Calculated properties

crystal & system & method & zero-point correction to the co-adsorption energy of both molecules before reaction [eV] & zero-point correction to the reaction energy (from the separated reactants to the separated products) [eV] \\
\hline
(101) surface of α-cristobalite SiO$_{2}$ with 4.9 Q³ silanols per nm² & reaction O-SiCl3* + H2O + pyridine → O-SiCl2(OH)* + pyridine·HCl (co-reactant's ligand exchange; following O-H* + SiCl4 → O-SiCl3* + HCl; the grafted Si is bonded to one O of the surface), 1.63 nm² surface cell & r²SCAN+rVV10 & 0.16 & 0.00 \\